Computed values

crystal & case & method & remark & principal ²⁹Si hyperfine value (smallest in size) [MHz] & principal ²⁹Si hyperfine value (middle in size) [MHz] & principal ²⁹Si hyperfine value (largest in size) [MHz] \\
\hline
diamond cubic silicon & Co_Si, charge -1, spin 1, about Cs symmetry, nucleus: Si with 4 Si at 2.35 to 2.36 Å, 5.93 Å from the atom with the most spin, mean of 4 alike & HSE06 & the isotropic part lacks core polarization & -5.53 & -5.71 & -7.73 \\